Simulation summary

## orthorhombic HfZrTi2O8 [C222, orthorhombic], (100)-plane biaxial strain: +2%
vdW-DF results
mean atomic volume: 14 Å3/atom

## γ-titanium monoaluminide, -2% uniaxial deformation along [100]
MACE-MPA-0 (machine-learned potential) results
lowest ω_opt(Γ) (< 0 if imaginary): 223.7 cm^-1